First-principles data

[LDA] WMoC2 (P-3m1), In substituting for Mo, 25% In: a-axis length = 2.916 angstrom, c = 5.667 angstrom, average bond length at the dopant site (6 nearest neighbors) = 2.298 angstrom, volume change per atom = 3.223 %
[rev-vdW-DF2] TiCrCl6 (C2): E_f = -1.51 eV atom⁻¹
[PBEsol] GeSi3(11-20) (R3m), d_slab = 3.9 Å, hydrogen termination: ionisation energy = 5.02 eV
[r2SCAN] Sr3ZrNb2O9 (P-3m1): electronic DOS in a window of about ±0.4 eV centered on the Fermi energy = 0.228 states/eV per atom
[PBE] TiO2(B), (100) surface, 11.8 Å thin film: ⟨dNN⟩ = 1.850 angstrom, separation of the film's two opposite outermost atomic planes = 10.17 angstrom, shortest interatomic distance = 1.732 angstrom
[PBE+D3] Ge5Si3C2 (R3m) (remark: doubtful: it includes the strain energy of another functional's geometry): E_f = 0.48 eV atom⁻¹
[PW91] Sc2O3(11-20) (R3m), 6.8 Å thin film: theoretical energy gap = 3.22 eV; vs lab value: bulk Sc2O3 (Ia-3): band gap 5.7 eV
[LDA] zinc-blende CdTe (F-43m), (110) surface, 6.8 Å film: surface energy γ = 0.37 J/m2
[PBE] WCo3(111) (Pm-3m), 8.3 Å thin film: electron work function = 5.13 eV
[PBE] WPtNi(010) (Imm2), 3.8 Å thin film: electron work function = 5.08 eV
[SevenNet-l3i5+D3(BJ) (machine-learned potential)] Ge2SiP3 (Cm): V/N = 19.9 Å³ per atom
[PBEsol] Mn2FeSn (Ama2): E_f = 0.08 eV atom⁻¹